Simulation summary

Formula	Symmetry	System	Method	Remark	Result
orthorhombic Zn3AgRh2	#65	-	optB86b-vdW	-	near-Fermi-level density of states (DOS, window half-width ≈ 0.2 eV) 0.169 states/eV per atom
rhombohedral EuOH	#166	(0001)-plane biaxial strain: -3%	PET-OMat-S (machine-learned potential)	without LO-TO splitting	highest optical phonon frequency at Γ 884 1/cm